Simulation summary

According to DFT-PBEsol, rhombohedral ordered BiAl₀.₅Ga₀.₅O₃ (R3) has a density of 8.806 g/cm³, a mean distance to the nearest neighbour of 1.995 Å, a lattice constant a of 5.444 Å, a lattice constant c of 13.46 Å and a mean distance from the Bi site to its 6 nearest neighbours of 2.396 Å.
At the DFT-PBE level, Hg2AuBi (F-43m) shows a density of 13.60 g/cm³, a mean distance to the nearest neighbour of 3.175 Å, a lattice constant a of 7.333 Å and a mean distance from the Hg site to its 8 nearest neighbours of 3.175 Å.